| Crystal | Case | Theory | Remark | IR intensity per cell with the field normal to the surface [km/mol] |
|---|---|---|---|---|
| hydroxylated α-cristobalite SiO₂(101) (single silanols, 4.9 OH/nm²) | band of the O-H stretch of hydrogen-bonded OH bonded to Hf and Si (one mode per cell) at the reacting site before the step O-HfI3* + H2O → O-HfI2(OH)* + HI (earlier: HfI4 binds at O-H and loses I as HI), 1.6 nm² cell | DFT (PBEsol) | not checked against measurements | 3.0 |
| amorphous InGaZnO4 with 6.9 OH per nm² | band of the antisymmetric C-H stretch of CH3 bonded to C (6 modes per cell) at the reacting site before the step O-SiH2(NHtBu)* + H2O → O-SiH2(OH)* + tBuNH2 (earlier: SiH2(NHtBu)2 binds at O-H and loses NHtBu as tBuNH2), 1.2 nm² cell | rev-vdW-DF2 | not checked against measurements; one small patch, and a learned potential made the glass | 81 |
| Si(110) with adsorbed H covering the rest of the surface | band of the Si-H stretch of SiH bonded to three Si (2 modes per cell) at the reacting site after the step SiHCl3(g) → SiHCl2* + Cl* (at two bonded surface atoms (bare Ge and bare Ge)), 1.3 nm² cell | rev-vdW-DF2 | not checked against measurements; the product may have lower forms | 6.8 |